| compound | symmetry | case | theory | result |
|---|---|---|---|---|
| TaRh₂(001) | #63 | thickness t = 9.7 Å | DFT-LDA | computed electronic band gap 0.0 eV |
| Pt4Cu2Al9 | P3m1 | - | rev-vdW-DF2 | electronic DOS in a window of about ±0.4 eV centered on the Fermi energy 0.200 states/eV per atom |
| RuAl₆ | #63 | silver-on-aluminum substitution (site 3 of 3), substitution level 1/24 | r²SCAN | cell parameter a 7.548 Å; b-axis lattice constant 6.542 Å; unit-cell parameter c 8.850 Å; mean dopant-site bond length (CN = 11) 2.844 Å; ΔV/V (per-atom volumes) 0.745 % |
| In₃Al₂AsSb₄(100) | #5 | thickness t = 19.8 Å | r²SCAN | computed electronic band gap 1.0 eV |